First-principles data

formula & symmetry & system & theory & remark & volume [Å³/atom] \\
\hline
ZnSc2GeO6 & P-3m1 & - & rVV10 & - & 12.4 \\
CaCu2C2 & Fddd & - & r2SCAN & - & 12.4 \\
monoclinic Sr2SnO2Se2 & #12 & - & PBEsol & - & 21.1 \\
tetragonal LiIn3 & #139 & - & AM05 & - & 22.7 \\
Mg4Mn4Si3Ge & I4mm & +1.5% uniaxial strain along [110] & PBEsol & not the ground state & 15.3 \\
tetragonal Mg2AgInSe4 & #121 & (100) in-plane biaxial strain of -0.75% & PET-OMat-S (machine-learned potential) & - & 27.8 \\
triclinic MnGa2S2Se2 & #1 & - & HSE06 & - & 24.0 \\
cubic Ru3Ga & #225 & - & SevenNet-l3i5 (machine-learned potential) & - & 14.2 \\